DFT results

Within r²SCAN+rVV10, Ag(001) on InTaO4(010) (wolframite structure) (remark: this method failed a lab check: a work of adhesion's change between two substrates) is found to have a reversible work per unit area to separate the interface into two free surfaces of 1.05 J/m², a min(W_sep, 2γ_metal) of 1.05 J/m² and a wetting angle of 101 °.

Within r²SCAN+rVV10, the Sb(0001)/TaN-terminated tungsten carbide-type TaN(10−11) interface is found to have a reversible work per unit area to separate the interface into two free surfaces of 1.40 J/m², a min(W_sep, 2γ_metal) of 0.60 J/m², a wetting angle of 0 ° and an interface spacing of 2.54 Å.

Within r²SCAN+rVV10 with HSE06 band edges, P42/mnm RuO2(100) on P63/mmc Sc2O2S(0001) (remark: this method failed a lab check: a barrier's change between two metals on one substrate) is found to have a Schottky barrier Φn of 2.24 eV and a Schottky barrier Φp of 1.00 eV.

the AlP/In0.8125Al0.1875As0.25P0.75 heterojunction on GaAs(001) was studied in HSE06 with spin–orbit coupling, where its conduction band offset (In0.8125Al0.1875As0.25P0.75 relative to AlP) equals 0.256 eV, its valence band offset (AlP relative to In0.8125Al0.1875As0.25P0.75) equals -0.592 eV, its calculated band gap Eg of AlP equals 1.886 eV and its calculated band gap Eg of In0.8125Al0.1875As0.25P0.75 equals 1.550 eV.

Within HSE06, Sc in place of Al or In at the interface of In0.5Al0.5As on InP(001) (1.43×10¹⁴ per cm²) is found to have a ΔE_seg (InP bulk → interface) of -0.01 eV, a ΔE_seg (In0.5Al0.5As bulk → interface) of -0.21 eV, a solute energy within In0.5Al0.5As referenced to that within InP of 0.20 eV and a change in band lineup (In0.5Al0.5As minus InP) of 0.00 eV.

Within r²SCAN+rVV10, tetragonal TiGa3(001) on a cubic NdSe(100) substrate is found to have a work per unit area to separate the interface into two free surfaces of 1.66 J/m², a shortest film–substrate distance of 2.97 Å and a work function of TiGa3 minus that of NdSe of 1.99 eV.

the crystalline NiPt/a-HfO2 interface, interfacial oxygen 7 nm⁻² was studied in r²SCAN with HSE06 band edges (remark: a learned potential made the glass; doubtful), where its Schottky barrier Φp equals 1.942 eV.

antiperovskite Ti3AlN(110) on a tetragonal ZnSnAs2(110) substrate was studied in r²SCAN+rVV10 (remark: this method failed a lab check: work of separation), where its work per unit area to separate the interface into two free surfaces equals 3.33 J/m².